First-principles data

Sn8TlAlZn6Ba4 (I-42m, tetragonal)
functional: HSE03
volume: 26.9 Å³ per atom